DFT results

| Crystal | System | Method | Remark | Result |
|---|---|---|---|---|
| solution-phase oxidation of the Si-Si linkage of SiH3-SiH3 (a molecular cluster representing silicon) by H2O2 in water | no further explicit waters, etchant at 1 mol/L, one-step oxidation | r2SCAN-D4/SMD//B3LYP-D4 | this method missed its lab check | G(reactant complex) − G(separated reactants) at 25 °C 22.8 kJ/mol; ΔGTS relative to separated reactants, 2 Si-O bond formations, Si-Si scission and O-O scission, 25 °C 152.1 kJ/mol; Gibbs free energy of the product complex relative to the separated reactants at 25 °C -477.7 kJ/mol |
| wet-etch step in which HF in water breaks the Ge-O bond of Ge(OH)3-OSiH3 (cluster model of the oxide formed on SiGe) | no further explicit waters, etchant at 1 mol/L, associative path | PBE0-D3(BJ)/SMD//B3LYP-D4 | this method missed its lab check | G(reactant complex) − G(separated reactants) at 25 °C 3.3 kJ/mol; free energy of TS1 (Ge–F formation with H transfer) relative to the isolated reactants at 25 °C 68.9 kJ/mol; relative free energy ΔG of the adduct IM1 at 25 °C (separated reactants taken as zero) -5.7 kJ/mol; ΔG of TS2 vs. separated reactants (H transfer, 25 °C) 67.8 kJ/mol; ΔG(separated reactants → adduct Int2) at 25 °C 12.3 kJ/mol; TS3 free energy vs. free reactants (Ge-O bond rupture, 25 °C) 11.1 kJ/mol |
| the aqueous cleavage of the Si-O bond of Si(OH)3-OSi(OH)3 (a cluster model of SiO2) by H3PO4 with H3O⁺ | 3 further explicit waters, etchant at 1 mol/L, its parts already together, associative path | PBE0-D3(BJ)/SMD//B3LYP-D4 | this method missed its lab check | G(reactant complex) − G(separated reactants) at 25 °C 6.4 kJ/mol; free energy of TS1 (Si–O formation with H transfer) relative to the isolated reactants at 25 °C 61.5 kJ/mol; ΔG(separated reactants → intermediate adduct) at 25 °C 35.3 kJ/mol; Gibbs energy change from the separated reactants to transition state 2 (Si–O bond scission accompanied by 2 hydrogen transfers) at 25 °C 64.1 kJ/mol; Gibbs free energy of the product complex relative to the separated reactants at 25 °C 24.6 kJ/mol |
| wet etching of the Si-C bond of SiF3-CH=CH2 by HF2⁻ (cluster for a low-k film before or after plasma treatment) | 3 further explicit waters, etchant at 1 mol/L, associative path | ωB97M-V/SMD//B3LYP-D4 | this method missed its lab check | G(reactant complex) − G(separated reactants) at 25 °C 25.1 kJ/mol; relative free energy ΔG of the adduct IM1 at 25 °C (separated reactants taken as zero) -8.5 kJ/mol; free energy of the Si–F bond-forming/H-transfer transition state TS2 at 25 °C relative to the reactants at infinite separation 19.1 kJ/mol; ΔG(separated reactants → adduct Int2) at 25 °C 9.9 kJ/mol; Gibbs energy of the third transition state relative to the separated reactants (Si-C breaking and H transfer, 25 °C) 75.7 kJ/mol; Gibbs free energy of the product complex relative to the separated reactants at 25 °C -134.5 kJ/mol |
| the aqueous cleavage of the W-O bond of WO2(OH)-OWO2OH (a cluster model of WO3) by F⁻ | 1 further explicit water, etchant at 1 mol/L, a path on which the metal first binds the new group | ωB97M-V/SMD//B3LYP-D4 | this method missed its lab check; includes the metal's uptake of water; the metal may hold too few waters; with so few waters the separated reactants lie too high, so the etchant seems too reactive; forms with a further bridge, which can be much lower, were left out | G(reactant complex) − G(separated reactants) at 25 °C -62.3 kJ/mol; free energy of TS1 (W–F formation with H transfer) relative to the isolated reactants at 25 °C -54.0 kJ/mol; Gibbs free energy of the intermediate (bond intact, new non-water ligand on the metal) relative to the separated reactants at 25 °C -101.3 kJ/mol; Gibbs free energy of the product complex relative to the separated reactants at 25 °C -61.6 kJ/mol |
| Si-H bond oxidation by H2O2 in aqueous solution (Si cluster model Si(SiH3)3-H) | 1 further explicit water, etchant at 1 mol/L, multistep oxidation | PBE0-D3(BJ)/SMD//B3LYP-D4 | this method missed its lab check | G(reactant complex) − G(separated reactants) at 25 °C 27.9 kJ/mol; relative Gibbs energy of TS1 (Si-O formation, 25 °C, separated reactants taken as zero) 146.2 kJ/mol; ΔG(separated reactants → intermediate adduct) at 25 °C 138.8 kJ/mol; relative Gibbs energy of TS2 at 25 °C (forming H–O, breaking Si–H and O–O, separated reactants = 0) 149.0 kJ/mol; Gibbs free energy of the product complex relative to the separated reactants at 25 °C -377.2 kJ/mol |
| Zn–O cleavage by HCl(aq) in Zn(OH)(H2O)2–OSn(OH)3 (In, Ga, Zn or Sn oxide model cluster, e.g. for IGZO or ITO) | 3 further explicit waters, etchant at 1 mol/L, its parts already together, a path on which the metal first binds the new group | ωB97M-V/SMD//B3LYP-D4 | this method missed its lab check; includes the metal's uptake of water; the metal may hold too few waters; forms with a further bridge, which can be much lower, were left out | G(reactant complex) − G(separated reactants) at 25 °C -142.0 kJ/mol; relative Gibbs energy of TS1 (Zn-Cl formation, 25 °C, separated reactants taken as zero) -133.5 kJ/mol; Gibbs free energy of the intermediate (bond intact, new non-water ligand on the metal) relative to the separated reactants at 25 °C -162.7 kJ/mol; ΔG(isolated reactants → transition state 2) for cleavage of the Zn–O bond at 25 °C -132.6 kJ/mol; Gibbs free energy of the product complex relative to the separated reactants at 25 °C -155.9 kJ/mol |
| aqueous oxidation of the Si-Sb bond of Si(OH)3-SbH2 (a cluster model of antimony-doped silicon) by H2O2 | 3 further explicit waters, etchant at 1 mol/L, multistep oxidation | PBE0-D3(BJ)/SMD//B3LYP-D4 | this method missed its lab check | G(reactant complex) − G(separated reactants) at 25 °C 11.3 kJ/mol; ΔG(separated reactants → intermediate adduct) at 25 °C 68.0 kJ/mol; ΔG(isolated reactants → TS2) at 25 °C (Sb-O formation, Si-Sb and O-O cleavage and H transfer in TS2) 82.9 kJ/mol; Gibbs free energy of the product complex relative to the separated reactants at 25 °C -407.3 kJ/mol |
| Si-H bond oxidation by H2O2 in aqueous solution (Si cluster model SiH(SiH3)2-H) | 4 further explicit waters, etchant at 1 mol/L, multistep oxidation | r2SCAN-D4/SMD//B3LYP-D4 | this method missed its lab check | G(reactant complex) − G(separated reactants) at 25 °C 26.1 kJ/mol; ΔG(separated reactants → intermediate adduct) at 25 °C 95.4 kJ/mol; relative Gibbs energy of TS2 at 25 °C (forming H–O, breaking Si–H and O–O, separated reactants = 0) 100.9 kJ/mol; Gibbs free energy of the product complex relative to the separated reactants at 25 °C -383.0 kJ/mol |
| the aqueous cleavage of the Si-C bond of Si(OH)F2-CH2SiH3 (a cluster model of SiC or SiCO) by H3PO4 | 3 further explicit waters, etchant at 1 mol/L, associative path | LC-ωPBE-D3(BJ)/SMD//B3LYP-D4 | this method missed its lab check | G(reactant complex) − G(separated reactants) at 25 °C 16.4 kJ/mol; relative Gibbs energy of TS1 (Si-O formation, 25 °C, separated reactants taken as zero) 39.2 kJ/mol; ΔG(separated reactants → intermediate adduct) at 25 °C 33.6 kJ/mol; Gibbs free energy of TS2 (Si–C bond cleavage with 2 H transfers) relative to the separated reactants at 25 °C 160.4 kJ/mol; Gibbs free energy of the product complex relative to the separated reactants at 25 °C -49.7 kJ/mol |
| Sn–O bond-breaking reaction of HF with the Sn(CH3)2(OH)-OSn(OH)2CH3 cluster (Sn-oxo photoresist model) in water | 3 further explicit waters, etchant at 1 mol/L, a path on which the metal first binds the new group | PBE0-D3(BJ)/SMD//B3LYP-D4 | this method missed its lab check; includes the metal's uptake of water; the metal may hold too few waters; forms with a further bridge, which can be much lower, were left out | G(reactant complex) − G(separated reactants) at 25 °C -10.9 kJ/mol; ΔG‡(TS1) relative to separated reactants (Sn–F formation + 3 H transfers, 25 °C) 5.4 kJ/mol; G(first intermediate) − G(separated reactants) at 25 °C (intermediate with the bond intact and a new non-water group on the metal) -24.0 kJ/mol; G_rel of the 2nd TS (2 H transfers, T = 25 °C, zero at isolated reactants) -5.1 kJ/mol; ΔG of the second intermediate vs. separated reactants (bond intact, new ligand other than H2O on the metal, 25 °C) -27.1 kJ/mol; Gibbs free energy of the product complex relative to the separated reactants at 25 °C -15.1 kJ/mol |
| scission of the Ge–O linkage in Ge(GeH3)(OH)2–OGeH3 (cluster representing the native oxide on Ge) by HCl in water | 3 further explicit waters, etchant at 1 mol/L, its parts already together, associative path | ωB97M-V/C-PCM//B3LYP-D4 | this method missed its lab check | G(reactant complex) − G(separated reactants) at 25 °C 8.7 kJ/mol; free energy of TS1 (Ge–Cl formation with H transfer) relative to the isolated reactants at 25 °C 13.6 kJ/mol; ΔG(separated reactants → intermediate adduct) at 25 °C 0.4 kJ/mol; ΔG(isolated reactants → transition state 2) for cleavage of the Ge–O bond at 25 °C 10.7 kJ/mol; Gibbs free energy of the product complex relative to the separated reactants at 25 °C 5.7 kJ/mol |
| Si–N bond cleavage by aqueous H2F3⁻ in the silicon nitride cluster model Si(NH2)F2-NHSiH3 | 3 further explicit waters, etchant at 1 mol/L, associative path | LC-ωPBE-D3(BJ)/SMD//B3LYP-D4 | this method missed its lab check | G(reactant complex) − G(separated reactants) at 25 °C 32.2 kJ/mol; free energy of TS1 (Si–F formation with H transfer) relative to the isolated reactants at 25 °C 40.2 kJ/mol; relative free energy ΔG of the adduct IM1 at 25 °C (separated reactants taken as zero) 2.4 kJ/mol; G_rel of the 2nd TS (3 H transfers, T = 25 °C, zero at isolated reactants) 15.7 kJ/mol; ΔG(separated reactants → adduct Int2) at 25 °C -39.3 kJ/mol; ΔG(TS3, Si–O formation) vs. separated reactants at 25 °C -7.6 kJ/mol |
| aqueous cleavage of the Si-Si bond of SiH3-SiH3 (a cluster model of silicon) by F⁻ | 4 further explicit waters, etchant at 1 mol/L, associative path | PBE0-D3(BJ)/SMD//B3LYP-D4 | this method missed its lab check | G(reactant complex) − G(separated reactants) at 25 °C 27.6 kJ/mol; relative Gibbs energy of TS1 (Si-F formation, 25 °C, separated reactants taken as zero) 65.5 kJ/mol; relative free energy ΔG of the adduct IM1 at 25 °C (separated reactants taken as zero) 51.5 kJ/mol; Gibbs free energy of the second intermediate (bond cleaved, new group on the central atom) relative to the separated reactants at 25 °C 86.2 kJ/mol; ΔG(isolated reactants → IM3) at 25 °C (bond broken and new group on the center in IM3) 83.0 kJ/mol; TS4 Gibbs energy ΔG referenced to the separate reactants at 25 °C (transfer of hydrogen) 83.2 kJ/mol |
| the aqueous cleavage of the Si-N bond of SiF2-NH in the ring SiF2NH(SiH2NH) (a cluster model of silicon nitride) by HF2⁻ | 3 further explicit waters, etchant at 1 mol/L, associative path | PBE0-D3(BJ)/SMD//B3LYP-D4 | this method missed its lab check | G(reactant complex) − G(separated reactants) at 25 °C 26.0 kJ/mol; relative free energy ΔG of the adduct IM1 at 25 °C (separated reactants taken as zero) -11.4 kJ/mol; G_rel of the 2nd TS (2 H transfers, T = 25 °C, zero at isolated reactants) -14.1 kJ/mol; ΔG(separated reactants → adduct Int2) at 25 °C -62.8 kJ/mol; ΔG(INT3, adduct) vs. separated reactants at 25 °C -64.2 kJ/mol; TS3 free energy vs. free reactants (Si-N bond rupture, 25 °C) -58.4 kJ/mol |
| the aqueous cleavage of the Ta-N bond of TaO(OH)2-NHTaO(OH)2 (a cluster model of the oxidised surface of a nitride of Ta) by acid hydrolysis with H3O⁺ | 3 further explicit waters, etchant at 1 mol/L, hydrolysis | ωB97M-V/C-PCM//B3LYP-D4 | this method missed its lab check; includes the metal's uptake of water; the metal may hold too few waters; forms with a further bridge, which can be much lower, were left out | G(reactant complex) − G(separated reactants) at 25 °C -175.7 kJ/mol; ΔG(separated reactants → TS) at 25 °C for Ta–N rupture -111.1 kJ/mol; Gibbs free energy of the product complex relative to the separated reactants at 25 °C -209.9 kJ/mol |
| the aqueous oxidation of the Si-H bond of SiH2(CH3)-H (a cluster model of hydrogen-rich SiC or SiCO) by H2O2 | 3 further explicit waters, etchant at 1 mol/L, one-step oxidation | ωB97M-V/SMD//B3LYP-D4 | this method missed its lab check | G(reactant complex) − G(separated reactants) at 25 °C 27.6 kJ/mol; transition-state free energy relative to infinitely separated reactants at 25 °C (Si–O and H–O bonds form as Si–H and O–O bonds break) 143.8 kJ/mol; Gibbs free energy of the product complex relative to the separated reactants at 25 °C -404.7 kJ/mol |
| the aqueous cleavage of the Si-Si bond of SiF3-Si(GeH3)3 (a cluster model of SiGe) by water | 3 further explicit waters, in pure water, associative path | r2SCAN-D4/SMD//B3LYP-D4 | this method missed its lab check | G(reactant complex) − G(separated reactants) at 25 °C 25.0 kJ/mol; free energy of TS1 (Si–O formation with H transfer) relative to the isolated reactants at 25 °C 52.4 kJ/mol; relative free energy ΔG of the adduct IM1 at 25 °C (separated reactants taken as zero) 11.5 kJ/mol; ΔG_TS2 (Si-Si breaking, T = 25 °C, relative to the free reactants) 69.7 kJ/mol; Gibbs free energy of the second intermediate (bond cleaved, new group on the central atom) relative to the separated reactants at 25 °C 60.2 kJ/mol; Gibbs free energy of the product complex relative to the separated reactants at 25 °C -77.8 kJ/mol |
| Si-Ge bond oxidation in SiGe (modeled as a Si(OH)2F-GeH3 cluster) by peracetic acid (PAA) in aqueous solution | 3 further explicit waters, etchant at 1 mol/L, multistep oxidation | ωB97M-V/SMD//B3LYP-D4 | this method missed its lab check | G(reactant complex) − G(separated reactants) at 25 °C 17.7 kJ/mol; free energy of TS1 (Si–O formation with H transfer) relative to the isolated reactants at 25 °C 49.6 kJ/mol; ΔG(separated reactants → intermediate adduct) at 25 °C 47.9 kJ/mol; ΔG(isolated reactants → TS2) at 25 °C (Ge-O formation, Si-Ge and O-O cleavage and H transfer in TS2) 68.2 kJ/mol; Gibbs free energy of the product complex relative to the separated reactants at 25 °C -461.4 kJ/mol |
| aqueous cleavage of the Si-N bond of SiCl(OH)2-NHSiH3 (a cluster model of nitride with leftover Cl) by two HF | 3 further explicit waters, etchant at 1 mol/L, its parts already together, associative path | r2SCAN-D4/SMD//B3LYP-D4 | this method missed its lab check | G(reactant complex) − G(separated reactants) at 25 °C 18.6 kJ/mol; ΔG‡(TS1) relative to separated reactants (Si–F formation + 2 H transfers, 25 °C) 43.9 kJ/mol; relative free energy ΔG of the adduct IM1 at 25 °C (separated reactants taken as zero) 4.6 kJ/mol; ΔG of TS2 vs. separated reactants (H transfer, 25 °C) 9.7 kJ/mol; ΔG(separated reactants → adduct Int2) at 25 °C -18.3 kJ/mol; TS3 free energy vs. free reactants (Si-N bond rupture, 25 °C) -1.0 kJ/mol |
| aqueous oxidation of the Si-Si bond of SiF3-SiH2PH2 (a cluster model of phosphorus-doped silicon) by peracetic acid | 3 further explicit waters, etchant at 1 mol/L, multistep oxidation | ωB97M-V/C-PCM//B3LYP-D4 | this method missed its lab check | G(reactant complex) − G(separated reactants) at 25 °C 28.4 kJ/mol; free energy of TS1 (Si–O formation with H transfer) relative to the isolated reactants at 25 °C 41.9 kJ/mol; ΔG(separated reactants → intermediate adduct) at 25 °C 38.2 kJ/mol; relative Gibbs energy of transition state 2 (separated reactants = 0), formation of 2 Si–O bonds, cleavage of Si–Si and O–O, 25 °C 69.1 kJ/mol; Gibbs free energy of the product complex relative to the separated reactants at 25 °C -504.6 kJ/mol |
| Hf–O bond cleavage in Hf(OH)3-OHf(OH)3 (a cluster model of HfO2) by H2O2 in aqueous solution with the reagent's O–O bond left intact | 3 further explicit waters, etchant at 1 mol/L, a path on which the metal first binds the new group | r2SCAN-D4/SMD//B3LYP-D4 | this method missed its lab check; includes the metal's uptake of water; the metal may hold too few waters; forms with a further bridge, which can be much lower, were left out | G(reactant complex) − G(separated reactants) at 25 °C -81.8 kJ/mol; relative Gibbs energy of TS1 (Hf-O formation, 25 °C, separated reactants taken as zero) -75.3 kJ/mol; G(first intermediate) − G(separated reactants) at 25 °C (intermediate with the bond intact and a new non-water group on the metal) -97.4 kJ/mol; ΔG of the second intermediate vs. separated reactants (bond intact, new ligand other than H2O on the metal, 25 °C) -121.8 kJ/mol; ΔG of INT3 vs. separated reactants (bond intact, new ligand other than H2O on the metal, 25 °C) -121.2 kJ/mol; ΔG‡ of TS4 (Hf–O bond scission) measured from the separated reactants at 25 °C -71.4 kJ/mol |
| Ge–Si bond cleavage in Ge(SiH3)(OH)2-SiH3 (a cluster model of SiGe) by OH⁻ in aqueous solution | 2 further explicit waters, etchant at 1 mol/L, associative path | ωB97M-V/SMD//B3LYP-D4 | this method missed its lab check | G(reactant complex) − G(separated reactants) at 25 °C 6.5 kJ/mol; free energy of TS1 (Ge–O formation with H transfer) relative to the isolated reactants at 25 °C 17.4 kJ/mol; relative free energy ΔG of the adduct IM1 at 25 °C (separated reactants taken as zero) 13.7 kJ/mol; ΔG(isolated reactants → transition state 2) for cleavage of the Ge–Si bond at 25 °C 56.6 kJ/mol; Gibbs free energy of the second intermediate (bond cleaved, new group on the central atom) relative to the separated reactants at 25 °C 52.2 kJ/mol; Gibbs free energy of TS3 (H transfer) relative to the separated reactants at 25 °C 64.2 kJ/mol |
| aqueous oxidation of the Si-Sb bond of Si(OH)3-SbH2 (a cluster model of antimony-doped silicon) by peracetic acid | 3 further explicit waters, etchant at 1 mol/L, one-step oxidation | r2SCAN-D4/SMD//B3LYP-D4 | this method missed its lab check | G(reactant complex) − G(separated reactants) at 25 °C 16.6 kJ/mol; relative Gibbs energy of the TS referenced to separated reactants (Si-O forms, Sb-O forms, Si-Sb breaks, O-O breaks, H transfers, 25 °C) 55.3 kJ/mol; Gibbs free energy of the product complex relative to the separated reactants at 25 °C -414.3 kJ/mol |
| Sn-O bond breaking in Sn(OH)3-OIn(OH)2(H2O) by aqueous HF, as a cluster model of an oxide of In, Ga, Zn or Sn (IGZO, ITO and the like) | 3 further explicit waters, etchant at 1 mol/L, a path on which the metal first binds the new group | ωB97M-V/SMD//B3LYP-D4 | this method missed its lab check; includes the metal's uptake of water; the metal may hold too few waters; forms with a further bridge, which can be much lower, were left out | G(reactant complex) − G(separated reactants) at 25 °C -98.3 kJ/mol; relative Gibbs energy of TS1 (Sn-F formation, 25 °C, separated reactants taken as zero) -70.6 kJ/mol; ΔG(isolated reactants → transition state 2) for cleavage of the Sn–O bond at 25 °C -81.8 kJ/mol; Gibbs free energy of the product complex relative to the separated reactants at 25 °C -97.0 kJ/mol |
| the aqueous cleavage of the Hf-O bond of Hf(OH)3-OY(OH)2(H2O) (a cluster model of doped or mixed HfO2) by HF with H3O⁺ | 3 further explicit waters, etchant at 1 mol/L, its parts already together, a path on which the metal first binds the new group | LC-ωPBE-D3(BJ)/SMD//B3LYP-D4 | this method missed its lab check; includes the metal's uptake of water; the metal may hold too few waters; forms with a further bridge, which can be much lower, were left out | G(reactant complex) − G(separated reactants) at 25 °C -211.5 kJ/mol; Gibbs free energy of the product complex relative to the separated reactants at 25 °C -211.2 kJ/mol |
| water attack on cluster-modeled SiCN (SiF3-N(CH3)2) with Si-N bond rupture in aqueous solution | 3 further explicit waters, in pure water, associative path | PBE0-D3(BJ)/SMD//B3LYP-D4 | this method missed its lab check | G(reactant complex) − G(separated reactants) at 25 °C 20.8 kJ/mol; relative Gibbs energy of TS1 (Si-O formation, 25 °C, separated reactants taken as zero) 45.9 kJ/mol; relative free energy ΔG of the adduct IM1 at 25 °C (separated reactants taken as zero) 24.9 kJ/mol; ΔG(separated reactants → adduct Int2) at 25 °C 27.5 kJ/mol; ΔG(INT3, adduct) vs. separated reactants at 25 °C -53.1 kJ/mol; Gibbs free energy of TS4 relative to the separated reactants (Si-N cleavage, 2 H transfers) at 25 °C -13.2 kJ/mol |
| the aqueous cleavage of the Si-O bond of Si(OH)2-O in the ring Si(OH)2O(SiH2O)2 (a cluster model of strained SiO2) by water (helped by NH3) | 3 further explicit waters, etchant at 1 mol/L, associative path | PBE0-D3(BJ)/SMD//B3LYP-D4 | this method missed its lab check | G(reactant complex) − G(separated reactants) at 25 °C 11.0 kJ/mol; free energy of TS1 (Si–O formation with H transfer) relative to the isolated reactants at 25 °C 49.0 kJ/mol; ΔG(separated reactants → intermediate adduct) at 25 °C 32.1 kJ/mol; ΔG(isolated reactants → transition state 2) for cleavage of the Si–O bond at 25 °C 46.9 kJ/mol; Gibbs free energy of the product complex relative to the separated reactants at 25 °C -1.9 kJ/mol |
| wet-etch step in which H3PO4 in water breaks the Si-O bond of the SiO2 cluster model SiF3-OSiH3 | 6 further explicit waters, etchant at 1 mol/L, associative path | PBE0-D3(BJ)/SMD//B3LYP-D4 | this method missed its lab check | G(reactant complex) − G(separated reactants) at 25 °C 39.6 kJ/mol; relative Gibbs energy of TS1 (Si-O formation, 25 °C, separated reactants taken as zero) 47.4 kJ/mol; relative free energy ΔG of the adduct IM1 at 25 °C (separated reactants taken as zero) 12.2 kJ/mol; Gibbs free energy change ΔG on going from the separated reactants to the second TS (Si–O bond formation) at 25 °C 30.7 kJ/mol; ΔG(separated reactants → adduct Int2) at 25 °C 10.7 kJ/mol; G(TS3, 3 H transfers) − ΣG(isolated reactants) at 25 °C 23.0 kJ/mol |
| Ge–Si bond cleavage in Ge(SiH3)3-SiH3 (a cluster model of SiGe) by NH2O⁻ in aqueous solution | 3 further explicit waters, etchant at 1 mol/L, direct path with no adduct | PBE0-D3(BJ)/SMD//B3LYP-D4 | this method missed its lab check | G(reactant complex) − G(separated reactants) at 25 °C 31.7 kJ/mol; relative free energy of the post-cleavage intermediate carrying a new group on its center (25 °C, sum of isolated reactants set to zero) 127.4 kJ/mol; free energy of the Ge–O bond-forming/H-transfer transition state TS2 at 25 °C relative to the reactants at infinite separation 144.3 kJ/mol; Gibbs free energy of the product complex relative to the separated reactants at 25 °C 75.8 kJ/mol |